Simulation summary

Q: What does r²SCAN, from the Fermi surface give for PaAs (#225)?
A: The average unscreened plasma frequency is 2.44 eV.

Task: estimate the r²SCAN, from the Fermi surface result for Li5Be12Al12 (I-43m).
Answer: average unscreened plasma frequency 3.75 eV